1. ZrSnSi2O7 (space group C2): r2SCAN incompressibility 122 GPa
2. CuGa3Sr4 (space group Pmm2, orthorhombic): r2SCAN incompressibility 31 GPa